PET-MAD-S 1.6 (machine-learned potential) predicts that In₃PAsSb [P3m1] has an elastic stiffness c44 of 22.18 GPa, a polycrystalline Poisson's ratio ν (Hill average) of 0.302, a Vickers hardness (empirical model) of 3.662 GPa, a longitudinal wave velocity of the polycrystalline aggregate of 3.994 km/s, a transverse sound velocity v_t of the polycrystalline aggregate of 2.126 km/s and a Debye characteristic temperature from elastic data of 228.8 K.

DFT (PBEsol) predicts that Cs₂AgRhCl₆ [Fm3̄m] has an elastic stiffness c44 of 15.33 GPa, a polycrystalline Poisson's ratio ν (Hill average) of 0.325, a longitudinal wave velocity of the polycrystalline aggregate of 3.555 km/s, a transverse sound velocity v_t of the polycrystalline aggregate of 1.811 km/s and a Debye characteristic temperature from elastic data of 206.3 K.

HSE12 predicts that Ti₂AlRh [P4/mmm] has an elastic stiffness c44 of 76.38 GPa.

PET-OMat-S (machine-learned potential) gives MgNb₂Rh₃ [P4/mmm] an elastic stiffness c44 of 78.71 GPa, a polycrystalline Poisson's ratio ν (Hill average) of 0.335, a longitudinal wave velocity of the polycrystalline aggregate of 5.106 km/s, a transverse sound velocity v_t of the polycrystalline aggregate of 2.546 km/s and a Debye characteristic temperature from elastic data of 338.8 K.

DFT (r2SCAN) predicts that MgTiIrGa [F-43m] has an elastic stiffness c44 of 117.3 GPa and a polycrystalline Poisson's ratio ν (Hill average) of 0.327.

MACE-MPA-0 (machine-learned potential) gives LiSr₂AgAs₂ [P6̄m2] an elastic stiffness c44 of 28.80 GPa, a polycrystalline Poisson's ratio ν (Hill average) of 0.234, a longitudinal wave velocity of the polycrystalline aggregate of 4.186 km/s, a transverse sound velocity v_t of the polycrystalline aggregate of 2.466 km/s and a Debye characteristic temperature from elastic data of 279.8 K.

MACE-MPA-0 (machine-learned potential) predicts that ZrAgGa [I4mm] has an elastic stiffness c44 of 58.86 GPa, a polycrystalline Poisson's ratio ν (Hill average) of 0.335, a longitudinal wave velocity of the polycrystalline aggregate of 4.321 km/s, a transverse sound velocity v_t of the polycrystalline aggregate of 2.155 km/s and a Debye characteristic temperature from elastic data of 272.8 K.

DFT (r2SCAN) gives MgPd₂Ga [Fm3̄m] an elastic stiffness c44 of 71.55 GPa and a polycrystalline Poisson's ratio ν (Hill average) of 0.390.